hydroxylated monoclinic HfO2(001) surface (7.6 bridging OH/nm²), C atom (in C4H12HfN2; bonded to 3 H and N; one of 4 alike) of the adsorbed product of the step O-H* + O-Hf(NMe2)3* → (O)2Hf(NMe2)2* + HNMe2 (earlier: Hf(NMe2)4 binds at O-H and loses NMe2 as HNMe2), coverage 0.95 per nm² | r²SCAN ΔSCF on r²SCAN+rVV10 geometries (remark: not checked against measurements; the product may have lower forms) | core-level shift of C 1s, referenced to C bonded to 3 H and N in isolated Hf(NMe2)4, mean of 8 such atoms: -0.38 eV | ΔEIS(C 1s) relative to C bonded to 3 H and N in gaseous Hf(NMe2)4, averaged over 8 such atoms: 0.69 eV | relaxation part of the C 1s core-level binding-energy shift relative to C with 3 H and N neighbors in isolated gas-phase tetrakis(dimethylamino)hafnium, averaged over 8 such atoms: -1.07 eV